Calculations on a pair made of hydrogen at an interstitial site and an aluminum vacancy in alpha-Al₂O₃ with PBE0 (remark: the host may rearrange around v_Al–H_i(+2); the host may rearrange around v_Al–H_i(+1)) yield a transition level above valence band (+2/+1) of 1.08 eV.
Calculations on a pair made of silicon at the gallium position and nitrogen at the oxygen position in monoclinic indium gallium zinc oxide InGaZnO₄ (P2/m) (ordered alloy) with PBE0 yield a transition level above valence band (+3/+2) of 1.02 eV, a transition level above valence band (+2/+1) of 1.07 eV and a transition level above valence band (+1/0) of 1.89 eV.
Calculations on lithium at the zinc position in 15R-ZnS (at (0, 0, 0), Wyckoff 3a) with r²SCAN with HSE06 band edges (remark: further charges may be stable) yield a transition level above valence band (0/-1) of 0.42 eV and a transition level below conduction band (0/-1) of 3.00 eV. Experimentally, ZnS (phase not stated) has a defect level above the valence band of 150 meV (for Li, acceptor).
With r²SCAN+rVV10 with HSE06 band edges, we obtain for fluorine at the sulfur position in monoclinic GeSeS (P2₁/c) a transition level above valence band (+1/0) of 1.38 eV, a transition level below conduction band (+1/0) of 1.23 eV, a transition level above valence band (0/-1) of 1.69 eV and a transition level below conduction band (0/-1) of 0.93 eV.
Calculations on Sn on In's site in CuAu-ordered InAlAs2 (P-4m2) with r²SCAN+rVV10 with HSE06 band edges yield a transition level above valence band (+1/0) of 1.52 eV and a transition level below conduction band (+1/0) of 0.01 eV.
With HSE06, we obtain for copper at the magnesium position in antifluorite Mg₂C a transition level above valence band (0/-1) of 0.24 eV and a transition level below conduction band (0/-1) of 1.16 eV.
With r²SCAN+rVV10 with HSE06 band edges, we obtain for indium at the cadmium position in tetragonal MgCdGe₂As₄ (I4̄) a transition level above valence band (+1/0) of 1.10 eV and a transition level below conduction band (+1/0) of 0.01 eV.
Calculations on silicon at the tantalum position in B-Ta₂O₅ (C2/c) with HSE06 yield a transition level above valence band (+3/-1) of 1.60 eV and a transition level below conduction band (+3/-1) of 3.10 eV.